TiMoN2 [P63/mmc], (0001) biaxial strain, ε = -1% | PET-OMAD-S (machine-learned potential) | volume per atom: 9 Å^3/atom
magnesium germanium nitride (MgGeN2) [R3m] | LDA | volume per atom: 12 Å^3/atom
NbZr2O6 [Immm], (001) biaxial strain, ε = -0.8% | LAK | volume per atom: 11 Å^3/atom
RbMnTa2O7 [Pmc21] | PBE+U | magnetization M: 0.4 Bohr magnetons per atom
rhombohedral tungsten(IV) sulfide | LDA | stiffness matrix element C33: 55.99 GPa | stiffness matrix element C44: 23.83 GPa
In4NP3 [R3m] | HSE06 | calculated energy band gap: 0.0 eV
AuBiTe2 [P3m1] | PET-OMat-S (machine-learned potential) | volume per atom: 38 Å^3/atom
TiWCo4 [F-43m], -2% uniaxial strain along [110] | MACE-MPA-0 (machine-learned potential) | energy difference ΔE with respect to the unstrained lattice: 3.489 meV per atom | uniaxial stress σ (positive in tension): -4.580 GPa
ordered Hf0.5Ti0.5O2 [I-4m2], (001) biaxial strain, ε = +0.8% | HSEsol | calculated lowest direct bandgap: 3.991 eV
titanium(IV) oxide-II, ε_biax = +1% in the (010) plane, all other strains zero | PBEsol | average distance from each atom to its closest neighbor: 1.881 Å | shortest Ti nearest-neighbour distance: 1.881 Å | d_max from Ti to its first coordination shell: 2.097 Å
Hf5As5O2 [C2/m] | WC | density of states within about 0.4 eV of the Fermi energy: 0.387 states/eV per atom
Hf3MoTi2N6 [C2/m] | PBEsol | formation energy from the elements: -1.7 eV per atom
Ba4TlCdSn2 [R-3m] | LDA | volume per atom: 35 Å^3/atom
YIn2GaO6 [R3] | HSE06@PBE | calculated lowest direct bandgap: 3.623 eV
Sc4In3AlN8 [Pm] | PBE0 | calculated lowest direct bandgap: 3.124 eV
Ba4Cr3O10 [I4/mmm] | PBE+U | volume per atom: 14 Å^3/atom